Computed values

1. amorphous InGaZnO4 (cooled at 270 K/ps), O atom (bonded to 1 In and 3 Ga; 2.94 Å from the defect) at interstitial H (charge -1; as H on metal; nearest metals Zn at 1.6 Å, In at 1.9 Å, Zn at 2.9 Å, In at 3.1 Å and Ga at 3.2 Å): HSE06 on r²SCAN geometries (remark: such values missed their lab check; a learned potential made the glass; usually not the lowest form at this charge) quadrupole coupling C_Q of ¹⁷O 1.08 MHz